formula, symmetry, system, method, remark, result
α-quartz SiO2, P3221, "Al on Si's site next to Ge on Si's site, charge 0, spin 1/2, about C1 symmetry, nucleus: O with 1 Si at 1.59 Å and 1 Al at 1.69 Å, 2.72 Å from the atom with the most spin", HSE06 hybrid DFT, "HSE06, which gave the structure, may spread the hole too far", "isotropic hyperfine parameter a for ¹⁷O -2.94 MHz; axial component of the ¹⁷O hyperfine tensor, (A∥ − A_iso)/2 -9.46 MHz; ¹⁷O C_Q -3.43 MHz; asymmetry parameter of the electric-field-gradient (EFG) tensor 0.57; net unpaired spin inside the atomic Voronoi polyhedron 0.054 electrons; s contribution to the site's PAW-sphere spin magnetisation 0.001 electrons"
monoclinic HfO2, P21/c, "interstitial O next to interstitial O, charge +1, spin 1/2, about C1 symmetry, nucleus: O with 1 O at 1.37 Å and 3 Hf at 2.21 to 2.82 Å, part of the defect and with the most spin", DD-PBE0 on HSE06 geometries, -, "isotropic hyperfine parameter a for ¹⁷O -42.7 MHz; axial component of the ¹⁷O hyperfine tensor, (A∥ − A_iso)/2 -104 MHz; net unpaired spin inside the atomic Voronoi polyhedron 0.560 electrons"